DFT results

Q: What does WC give for the (10-10) surface of Mg2ZnO3 in P-3m1 (5.1 Å film) (remark: doubtful: it includes the strain energy of another functional's geometry)?
A: The surface energy is 1.84 J/m2.

Task: estimate the PET-OMat-S (machine-learned potential) result for the (10-10) hexagonal iron germanide surface (d_slab = 7.2 Å).
Answer: surface energy 1.26 J/m2

Q: What does optB88-vdW give for the (11-20) GaAlNAs surface in No. 156 (d_slab = 3.6 Å)?
A: The surface energy is 0.27 J/m2.

Q: What does PET-OMat-S (machine-learned potential) give for the (001) rock-salt indium nitride surface in No. 225 (d_slab = 14.0 Å)?
A: The surface energy is 0.67 J/m2.

Q: What does PET-MAD-S 1.6 (machine-learned potential) give for the (010) C54 titanium disilicide surface (d_slab = 10.3 Å)?
A: The surface energy is 2.03 J/m2.

Q: What does PBE+D3(BJ) give for the (001) surface of copper diphosphide (CuP2) in No. 14 (d_slab = 10.5 Å) (remark: doubtful: it includes the strain energy of another functional's geometry)?
A: The surface energy is 1.59 J/m2.

Task: estimate the PET-MAD-S 1.6 (machine-learned potential) result for the (100) WMo3N2 surface in No. 44 (d_slab = 4.2 Å).
Answer: surface energy 2.16 J/m2

Q: What does PBEsol give for the (11-20) PbSi2Ge3 surface in No. 156 (d_slab = 6.2 Å) (remark: doubtful: it includes the strain energy of another functional's geometry)?
A: The surface energy is 0.69 J/m2.

Q: What does PBEsol give for the (010) NbPt2 surface in No. 71 (d_slab = 4.0 Å)?
A: The surface energy is 2.89 J/m2.

Q: What does MACE-MPA-0 (machine-learned potential) give for the (110) CoAgAl2 surface in No. 123 (d_slab = 8.1 Å)?
A: The surface energy is 1.30 J/m2.

Task: estimate the PET-OMat-S (machine-learned potential) result for the (110) Co2Cu surface in No. 139 (d_slab = 7.2 Å).
Answer: surface energy 2.20 J/m2

Task: estimate the RPBE result for the (001) surface of HZO (HfZrO4) in No. 11 (d_slab = 7.1 Å) (remark: doubtful: it includes the strain energy of another functional's geometry).
Answer: surface energy 0.72 J/m2

Task: estimate the SevenNet-0 (machine-learned potential) result for the (010) TiMo surface in No. 65 (d_slab = 4.7 Å).
Answer: surface energy 2.35 J/m2

Task: estimate the PBE result for the (001) surface of MgZr2O5 in Cmcm (10.4 Å film) (remark: doubtful: it includes the strain energy of another functional's geometry).
Answer: surface energy 1.44 J/m2

Q: What does r2SCAN+D3(BJ) give for the (010) MgCd3O4 surface in No. 38 (d_slab = 13.0 Å) (remark: doubtful: it includes the strain energy of another functional's geometry)?
A: The surface energy is 1.00 J/m2.

Task: estimate the PBEsol result for the (010) MnP-type palladium monosilicide surface (d_slab = 3.4 Å).
Answer: surface energy 1.55 J/m2